First-principles data

Formula; System; Theory; Remark; Transition level ε(0/2+) measured down from the CBM [eV]; Trap depth of ε(+2/0) below the CBM, no hop between the two charge states [eV]
an O vacancy in amorphous InGaZnO4 of low density (5.24 g/cm³); mean over 3 sites with 1 Ga + 2 Zn around the O site; hybrid DFT (HSE06); "a learned potential made the glass; not checked against measurements; the RPA puts such levels lower in energy"; 0.16; 0.23